Zn4SSe3 (Pm); DFT-PBEsol; average Zn-site bond length (4 nearest neighbors) 2.413 Å
Cd5Zn3Te8 (Cm); DFT-PBE; average Zn-site bond length (4 nearest neighbors) 2.707 Å